| Formula | System | Functional | Remark | Result |
|---|---|---|---|---|
| In-Ga-Zn oxide (amorphous, 3:1:1 metal atomic ratio) | O atom (bonded to 3 In and 1 Zn; 3.89 Å from the defect) at interstitial H (charge -1; as H on metal; nearest metals In at 1.8 Å, In at 2.2 Å, Ga at 2.6 Å, In at 2.8 Å and In at 3.4 Å) | LAK on r2SCAN geometries | such values missed their lab check; a learned potential made the glass; usually not the lowest form at this charge; includes a lasting rearrangement of the glass | ¹⁷O NMR quadrupolar coupling parameter C_Q 3.35 MHz |
| amorphous SiO₂ with 4.1×10¹⁴ OH/cm² | reaction O-H* + Hf(MeCp)2Me(OMe) → O-Hf(MeCp)2Me* + MeOH (Hf(MeCp)2Me(OMe) = methoxo(methyl)bis(methylcyclopentadienyl)hafnium) at a full inhibitor layer of (dimethylamino)trimethylsilane (bound by SiMe3(NMe2) + H* → SiC3H9* + C2H7N; 2.8 per nm²), cell footprint 1.45 nm² | rev-vdW-DF2//r2SCAN+rVV10 | not checked against measurements; a spectator ligand has slipped on or left its metal; one patch of a glass that a learned potential made; the slab has a lower form | ΔE_rxn (separated reactants → adsorbed products) 2.57 eV |
| I-exchanged Ge(111):H (one H per top Ge atom) with 4.8 H per nm² converted to I | simulation cell with a 1.25 nm² cross-section parallel to the surface | r2SCAN+rVV10 | - | number of broken back bonds per cell 0.0 |
| 4H-SiC(112̄0) with an overlayer of SiO₂ | O vacancy (charge 0; 4.0 Å into the amorphous SiO2 from the interface; nearest its centre are Si at 1.3 Å, Si at 1.4 Å and O at 2.3 Å) in a stack | PBEsol on HSE06 geometries | atoms' shifts narrowly missed their lab check; one small model of the interface | defect-induced O 1s core-level binding-energy shift without final-state effects, for an individual atom 3.9 Å from the defect centre 0.02 eV; defect-induced Si 2p core-level binding-energy shift without final-state effects, for an individual atom 3.9 Å from the defect centre -0.04 eV |